Computed values

Crystal & System & Method & Remark & Result \\
\hline
the reaction Ni(EtCp)2(g) + 1/2 Si2H6(g) → NiSi(s) + 2 cyclo[C(CHCH3)CHCHCHCH](g) + 5/2 H2(g) & - & ωB97M(2) with measured sublimation enthalpies and rev-vdW-DF2's formation energy of the solid & the same calculation in ωB97M-V missed its lab check & reaction enthalpy at 298 K 1.18 eV \\
single Sr atom on free-standing monolayer 1H-MoSe₂ with a V_MoSe6 vacancy complex (one Mo and its six Se neighbours missing) & - & RPBE on r²SCAN+rVV10 geometries & not checked against measurements; the empty opening is metastable; leaving the opening costs more & through-plane migration barrier across the sheet from the landing site 0.51 eV \\
clean Ta(110) & ordered monolayer of the thiol C12H23F3S (R-SH → RS* + ½ H2, R = 12,12,12-trifluorododecyl), 3.72 molecules per nm², 2 per cell & rev-vdW-DF2 & this kind of calculation missed its lab check; such tilts were far too large & average angle between the molecular tails and the surface normal 47 ° \\
adsorbed CH₃O on the iridium (211) surface already bearing 1.6 methylcyclopentadienyl groups per square nanometer & 1.82 nm² cell & rev-vdW-DF2 & - & net adsorbate charge (Bader partitioning of the electron density) -0.44 e; adsorption-induced work function change -0.10 eV; upper end of the adsorbate's harmonic vibrational spectrum 2991 1/cm \\
clean m-HfO₂(001) & C atom (in C2H5O; bonded to 3 H and C) of reacted Si(OEt)4 (split into C6H15O3Si (on Hf and O) and C2H5O (on Hf)), coverage 0.95 per nm² & r²SCAN+rVV10 & the surface is metastable, as it has a lower form; other products may be lower & bond distance R(C–H) 1.09 Å; bond length d(C-C) 1.51 Å; height relative to the topmost heavy atom of the surface before adsorption 2.6 Å \\
clean silicon (001) surface with the 2×1 reconstruction & reaction B(CH3)3(g) → B(CH3)2* + CH3* (dissociative adsorption; the two halves go to the two atoms of one dimer) at whichever two nearby dimer atoms give the lowest path (bare Si and bare Si), 2.36 nm² cell & transition-state theory on r²SCAN+rVV10 & this method missed its lab check on barriers & common logarithm of the rate coefficient in s⁻¹ for reaction from the adsorbed state at T = 800 °C 11.2; common logarithm of the rate coefficient in s⁻¹ for reaction from the adsorbed state at T = 1000 °C 11.3 \\
hydroxylated α-cristobalite SiO₂(101) with 4.9 nm⁻² single (≡Si–OH) silanols & one impact of a neutral 50 eV Ar atom, incident along the normal, aimed at a point 0.1 Å from the highest Si atom, on a line that passes 0.87 Å from O at the top and 1.68 Å from H 0.1 Å above the top, slab at 0 K & r²SCAN molecular dynamics & one trajectory, not a mean & total kinetic energy of the atoms remaining at the end of the 304 fs trajectory 7.59 eV; potential-energy increase ΔEp in the final frame, at 304 fs 16.98 eV; dissipated energy E_diss from damping that mimics the surrounding solid (end of run, 304 fs) 21.98 eV \\
metal-insulator-metal stack (monoclinic HfO₂(010), Mo(110) electrodes, O excess of 5.6 atoms/nm²) & O vacancy (4.3 Å into the monoclinic HfO2(010) from the electrode's outer plane; nearest its centre are Hf at 2.1 Å, Hf at 2.2 Å and Hf at 2.2 Å) in a stack & PBEsol on r²SCAN geometries & atoms' shifts narrowly missed their lab check; one small model of the interface; a lower structure may be missing & initial-state shift in the 1s binding energy of one oxygen atom caused by the defect centered 3.7 Å away 0.01 eV; initial-state shift in the 1s binding energy of one oxygen atom caused by the defect centered 3.8 Å away -0.01 eV \\
NH2NH adsorbed on Mo(110) precovered with 1.1 C6H6 per nm² & 1.75 nm² cell & r²SCAN+rVV10//rev-vdW-DF2 & the same calculation in rev-vdW-DF2 missed its lab check on clean surfaces & formation energy ΔEf with respect to gaseous NH₃ and H₂ -0.24 eV \\
AlN & Mg–Ti complex (Mg_Al–Ti_Al), charge -1, spin 1/2, about Cs symmetry, nucleus: Mg with 4 N at 2.01 to 2.07 Å, part of the defect, 3.0 Å from the atom with the most spin & PBEsol on HSE06 geometries & - & e²qQ/h for ²⁵Mg 6.17 MHz; Voronoi atomic spin population ρ 0.006 electrons \\
(0001) surface of β-Si₃N₄ with NH₂ and NH coverages of 6.0 and 6.0 nm⁻² & N atom (in a molecule with no bond to the surface; bonded to 2 C and Zr; accepting an H bond from N; one of 4 alike) of intact adsorbed Zr(NEtMe)4, coverage 0.67 per nm² & r²SCAN on r²SCAN+rVV10 geometries & - & net Bader charge of the nitrogen atom in the ground state -1.30 e; q_Bader(N) with the core hole (hole charge included) -1.21 e; number of electrons gained by the adsorbate on core-hole formation from Bader analysis, which overestimates the charge transfer 0.07; range of initial-state N 1s core-level shifts among like atoms (max − min) 0.24 eV \\
In-Ga-Zn oxide (amorphous, 3:1:2 metal atomic ratio) & In atom (bonded to 6 O; 3.62 Å from the defect) (the higher in coupling of 2 such) at interstitial H (charge -1; as H on metal; nearest metals Ga at 1.7 Å, In at 1.9 Å, In at 2.3 Å, Zn at 3.2 Å and Ga at 3.5 Å) & r2SCAN & such values missed their lab check, which had only other elements; a learned potential made the glass; usually not the lowest form at this charge & ¹¹⁵In quadrupolar coupling constant C_Q -128 MHz; quadrupolar asymmetry 0.11 \\